We ran r2SCAN+rVV10+SOC on trigonal Al₃HfRh₈ (P3m1) and found that its energy of formation is -0.31 eV per atom.

When monoclinic ordered Co₂AlSi₁.₅Ge₀.₅ (Cm) (under an applied pressure of 10 GPa) is calculated with DFT (PBEsol), the volume is 11.7 Å³ per atom.